BiNi2TiO6 (C2) was studied in r²SCAN+U+rVV10, where its crystal density equals 6.44 g/cm3 and its E$_{hull}$ (compound itself excluded from the hull) equals 135 meV/atom.